When a C atom (bonded to 3 H and Al; one of 2 alike) of intact adsorbed AlMe2(OiPr) on TiN(111), with a full layer of NH in the places of the next N (coverage 1.08 per nm²) is calculated with RPBE ΔSCF on r2SCAN+rVV10 geometries (remark: its lab check passed, but had no case like this; an idealized termination; the hole is probably overscreened in this small cell), the BE(C 1s) relative to the Fermi edge with single-line experimental calibration is 283.92 eV.
When a Li-for-Zn substitution complexed with a Li-for-Zn substitution in wurtzite zinc monoxide in P6₃mc, No. 186 (in its lowest form at each charge) is calculated with DD-r2SCAN (remark: not checked against measurements), the V_rel (q = -1, E_F = VBM) is -3.1 Å^3, the relaxation volume ΔV_rel of the -1 charge state, Fermi energy at the conduction band edge is -5.6 Å^3, the gradient of formation energy against tensile biaxial strain, (001) plane, charge -1, p-type limit (E_F at VBM) is 37 meV/%, the minimum ∂E_form/∂ε over orientations, uniaxial tension along [100] with lateral relaxation, charge state -1, Fermi level at E_v is 9 meV/% and the formation energy change per unit tensile strain under [100] uniaxial stress, highest value over orientations, q = -1, E_F at the valence band maximum is 13 meV/%.
We ran ωB97M-V/SMD//B3LYP-D4 on the aqueous oxidation of the Si-H bond of Si-H on the dimer of a nine-atom cage cut from Si(100) and capped with H (a cluster model of silicon) by H2O2 with F⁻ (3 further explicit waters, etchant at 1 mol/L, its parts already together, multistep oxidation) (remark: this method missed its lab check) and found that its gas-phase ΔE_el part of the activation Gibbs energy at 25 °C is 1.3 kJ mol⁻¹, its implicit-solvent correction to the activation free energy at 25 °C is 85.8 kJ mol⁻¹, its contribution of the zero-point energy change to the free energy of activation at 25 °C is -8.7 kJ mol⁻¹, its thermal enthalpy component of the free energy barrier at 25 °C is 1.8 kJ mol⁻¹ and its entropic contribution (−TΔS‡) to the Gibbs free energy of activation at 25 °C is 50.7 kJ mol⁻¹.
We ran r²SCAN on a Ga atom (with a share of the trapped electrons; neighbours O at 1.86, 1.91 and 1.92 Å; nearest metal Ga at 2.49 Å; 1.53 Å from the defect) at an O vacancy (charge 0; the missing O was bonded to 3 Ga; nearest metals Ga at 1.5 Å, Ga at 1.5 Å, Ga at 2.4 Å, Ga at 2.9 Å and Ga at 3.3 Å) in amorphous Ga-Zn-O with Ga:Zn = 5:1 (remark: such values missed their lab check; a learned potential made the glass) and found that its ⁷¹Ga QCC (C_Q) is -18.8 MHz and its EFG asymmetry parameter η is 0.23.